Calculated properties

r2SCAN with the gap of HSE06, with independent particles predicts that Dy6BiO12 [R-3, #148] has a film's extinction coefficient k at 193 nm of 0.07 and a film's refractive index n at 193 nm of 2.13.

HSE06 predicts that LaAc3Al4O12 [Im-3m, #229] has a magnetic moment of 0.0 μB per atom.

r2SCAN gives GaGe [P-3m1, #164] a density of 4.99 g/cm³, an energy above competing phases of 193 meV/atom, a cohesive energy of 3.16 eV/atom and a states at Fermi level of 0.25 per eV per atom.

r2SCAN gives Ho14Ni3Ga3 [P4_2/nmc, #137] a volume of 25 Å³ per atom.

HSE06 predicts that AgBSe2 [Pna2_1, #33] has a calculated least direct gap of 2.74 eV.

r2SCAN+rVV10 gives ordered Cd0.5Zn0.5Br2 [I4_1cd, #110] a volume of 31 Å³ per atom.

r2SCAN predicts that LiScIrH6 [F-43m] has a magnetic moment of 0.0 μB per atom.

an independent-particle absorption spectrum with spin-orbit coupling (r2SCAN, with HSE06's shift) predicts that GaSe [P-6m2] (gap: HSE06, wavelength: 589, thickness: 500) has a calculated height of the onset of absorption above the band gap with spin-orbit coupling of 0.26 eV, a refractive index at 589 nm with spin-orbit coupling of 2.89 and a birefringence at 589 nm with spin-orbit coupling of 0.012.

r2SCAN predicts that TaPd2Pt [I4/mmm] has a shear modulus of 98 GPa and a Young's modulus of 259 GPa.

strained cells' levels (r2SCAN, without spin-orbit coupling) gives KMgSb [P4/nmm, #129] a holes' deformation potential of 2.6 eV.

Boltzmann equation in PET-MAD, on a structure that the potential relaxed and DFT didn't predicts that LuCuTe2 [P3m1] (temperature: 300) has a share of the lattice thermal conductivity that is tunnelling between modes at 300 K by the Boltzmann equation in a learned potential of 2.16 %, a share of the heat-carrying phonons' scattering that is by four-phonon collisions at 300 K by the Boltzmann equation in a learned potential of 11.3 %, a free path beyond which half of the heat is carried at 300 K by the Boltzmann equation in a learned potential of 61.2 nm, a lattice thermal conductivity along a at 300 K by the Boltzmann equation in a learned potential of 3.67 W/(m K), a lattice thermal conductivity along b at 300 K by the Boltzmann equation in a learned potential of 3.67 W/(m K) and a lattice thermal conductivity along c at 300 K by the Boltzmann equation in a learned potential of 2.66 W/(m K).

r2SCAN, for one domain at 0 K predicts that ordered Sc0.25Al0.75N [Pmn2_1, #31] has a size of the longitudinal piezoelectric coefficient d along c of 11.9 pC/N.

HSE06 gives PbSn2GeTe4 [Pm] a calculated least direct gap of 0.85 eV.

Boltzmann transport at a constant relaxation time (r2SCAN's bands fitted to HSE06's, with spin-orbit coupling) gives Si7C [P-43m, #215] a Seebeck coefficient with 10²⁰ electrons per cm³ at 300 K from the bands alone of -37 μV/K, a conductivity mass with 10²⁰ holes per cm³ at 300 K of 0.38 mₑ, a Seebeck coefficient with 10²⁰ holes per cm³ at 300 K from the bands alone of 129 μV/K, a ratio of the best axis's peak power factor with electrons at 300 K to the worst axis's at that doping of 1.0, a ratio of the best axis's peak power factor with holes at 300 K to the worst axis's at that doping of 1.0 and a complexity factor with 10²⁰ electrons per cm³ at 300 K of 0.9.

r2SCAN+U gives Ca2CrVO6 [P2_1/c, #14] a density of 4.36 g/cm³.

r2SCAN+rVV10 predicts that ordered NaIn0.5Al0.5Sn2(110) [P2_1, #4] (remark: may be polar) has a surface energy of 0.7 J/m².